formula  symmetry  theory  density of states within about 0.4 eV of the Fermi energy [states/eV per atom]
Ba5SrLa2Sn8  I4/mmm  r2SCAN+SOC  0.547
Sr3Au6Zn3AlGa2  No. 22  PBEsol  0.456